formula & case & method & remark & formation energy with μ_Ru = E(bulk Ru) [eV] \\
\hline
ruthenium interstitial in amorphous TiSi & initially placed in the largest voids and relaxed, averaged over sites & RPBE on r2SCAN geometries & not checked against measurements; a learned potential made the glass & -1.03 \\